First-principles data

compound & case & functional & remark & E$_{form}$ (ref. CH$_{4}$(g), H$_{2}$O(g), H$_{2}$(g)) [eV] \\
\hline
CH$_{2}$OH* on hfac-precovered Ir(111) (1.9 hfac/nm²) & 1.61 nm² cell, hfac: hexafluoroacetylacetonate & optB88-vdW//rev-vdW-DF2 & the same calculation in rev-vdW-DF2 missed its lab check on clean surfaces & 0.73 \\